The point defect Ti$_{i}$ in α-Ge (at the measured lattice, charge +2, spin 1, about C3v symmetry, nucleus: Ge with 4 Ge at 2.44 to 2.52 Å and 1 Ti at 2.92 Å, 2.92 Å from the atom with the most spin, mean of 3 alike) was studied in PBEsol on HSE06 geometries (remark: the isotropic part lacks core polarization), where its isotropic hyperfine coupling A$_{iso}$ of the ⁷³Ge nucleus equals -0.67 MHz and its uniaxial part (A∥ − A$_{iso}$)/2 of the Ge-73 hyperfine tensor equals -2.04 MHz.

Within DD-PBE0 on HSE06 geometries, the point defect Y$_{Ge}$ in tetragonal GeO$_{2}$ (charge +1, spin 1, about C2v symmetry, nucleus: Ge with 6 O at 1.79 to 1.94 Å, 1.94 Å from the atom with the most spin, mean of 2 alike) (remark: the isotropic part lacks core polarization) is found to have an isotropic hyperfine coupling A$_{iso}$ of the ⁷³Ge nucleus of 3.71 MHz and a uniaxial part (A∥ − A$_{iso}$)/2 of the Ge-73 hyperfine tensor of 0.11 MHz.